According to ωB97M-V without VV10//ωB97X-D3(BJ), gaseous V(NMe2)4 (name: tetrakis(dimethylamido)vanadium) has a dipole moment μ of 0.00 D. At the PBE0-D3(BJ) level, gaseous SbCl2(SH) shows a μ of 1.75 D, an energy of the highest occupied molecular orbital of -8.00 eV, a calculated energy difference between the LUMO and the HOMO of 6.11 eV, a zero point energy of 29.9 kJ mol⁻¹, a standard absolute molar entropy, 298 K of 359 J/(mol K) and a harmonic wavenumber of the strongest infrared band of 351 1/cm.